| compound | space group | functional | remark | energy per atom referenced to the I4/m atomic arrangement [meV/atom] |
|---|---|---|---|---|
| Pb2RuNbO6 | #127 | DFT-LDA | doubtful: it includes the strain energy of another functional's geometry | 13.79 |
| La2GaAlO6 | #127 | GGA-PBE | doubtful: it includes the strain energy of another functional's geometry | 1.773 |
| Sr2HfZrO6 | #127 | vdW-DF-cx | doubtful: it includes the strain energy of another functional's geometry | 0.113 |
| Sr2TiIrO6 | #124 | GGA-PBE | - | 21.26 |
| Sr2TiSnO6 | P4/mcc | rigid-ion Morse (force field) | doubtful | 3.753 |
| Sr2HfSnO6 | #127 | GGA-PBE | doubtful: it includes the strain energy of another functional's geometry | 6.431 |
| Sr2RuNbO6 | P4/mbm | GGA-PBE | doubtful: it includes the strain energy of another functional's geometry | 27.45 |
| Sr2GaSbO6 | P4/mbm | BLYP | doubtful: it includes the strain energy of another functional's geometry | 13.25 |
| Sr2ZrTiO6 | #124 | GGA-PBE | - | 13.06 |
| Sr2HfTiO6 | #127 | r²SCAN | doubtful: it includes the strain energy of another functional's geometry | -0.263 |
| strontium magnesium tungstate (Sr2MgWO6) | #124 | revPBE | doubtful: it includes the strain energy of another functional's geometry | 95.76 |
| Sr2ZrRuO6 | #124 | MS2 | doubtful: it includes the strain energy of another functional's geometry | 20.40 |
| Sr2RuSnO6 | #127 | DFT-LDA | doubtful: it includes the strain energy of another functional's geometry | -42.27 |
| PZT 50/50 (Pb2ZrTiO6) | #127 | HSEsol | doubtful: it includes the strain energy of another functional's geometry | 8.588 |